Crystal  Space group  Functional  Remark  net magnetic moment μ [Bohr magnetons per atom]
orthorhombic Cd4Ta3SbO14  Pmma, No. 51  r2SCAN meta-GGA  -  0.0
Si2OCl6  C2/c  r2SCAN+rVV10  -  0.0
trigonal NiNb3F18  P321, No. 150  r2SCAN+rVV10  -  0.0
Ba8Ta7O24  P-3m1  r2SCAN meta-GGA  -  0.0
trigonal Ga2Al7As9  P31m, No. 157  r2SCAN+rVV10  -  0.0
monoclinic Ti4Sn2O9  C2, No. 5  r2SCAN meta-GGA  -  0.1
hexagonal Na3IrHg2Sn3  P-62m, No. 189  r2SCAN meta-GGA  -  0.0
tetragonal ZnSnP2  P-4m2, No. 115  r2SCAN meta-GGA  -  0.0
cubic Co7Pt24Si  Pm-3m, No. 221  r2SCAN meta-GGA  -  0.7
cubic LaCo4P12  Im-3, No. 204  r2SCAN meta-GGA  -  0.0
trigonal Hf2Pb2B  P-3m1, No. 164  r2SCAN meta-GGA  the magnetic order is undecided  0.2
tetragonal RaThSbS  P4/nmm, No. 129  r2SCAN+rVV10  -  0.0
NiAs-type ScTe  P63/mmc, No. 194  r2SCAN+rVV10  -  0.0
orthorhombic Ni2ZrSb  Pnma, No. 62  r2SCAN meta-GGA  -  0.0
orthorhombic KTi3Si3As3  Fmmm, No. 69  r2SCAN meta-GGA  -  0.0
orthorhombic Ba2PdGe2Si  Pmm2, No. 25  r2SCAN+rVV10  -  0.0
monoclinic NaNi2Al2Ge2SbO12  C2, No. 5  r2SCAN+U  -  0.0
monoclinic Sr2CaWO6  -  r2SCAN+rVV10  -  0.0
triclinic Ba2Sr2Ni8V8O31F  P1, No. 1  r2SCAN+U  the magnetic order is undecided  0.1
tetragonal CuAlI4  P-42c, No. 112  HSE06 hybrid DFT  -  0.0
Li6SrCa3P2N8  P21/c  HSEsol  -  0.0
rhombohedral PbB2O4  R3c, No. 161  r2SCAN meta-GGA  -  0.0
MoN2  R-3m  r2SCAN+rVV10  -  0.0
monoclinic SiPN3  Cc, No. 9  r2SCAN meta-GGA  -  0.0
monoclinic BeAu2O3(OH)F  P21/m, No. 11  r2SCAN+rVV10  -  0.0
Cu2Cd3Zn4GeS10  Pmm2  r2SCAN+rVV10  -  0.0
boehmite (AlO(OH))  Cmc21, No. 36  r2SCAN meta-GGA  -  0.0
orthorhombic ErPt  Pnma, No. 62  r2SCAN meta-GGA  4f moments left out  0.0
Th8C4O  P3m1  r2SCAN meta-GGA  -  0.0
tetragonal Hg9Zn11Se16S4  I-4, No. 82  r2SCAN+rVV10  -  0.0
Y7NiPd2  Cmc21  r2SCAN meta-GGA  -  0.2
Zr2O3Te  P21/c  r2SCAN+rVV10  -  0.0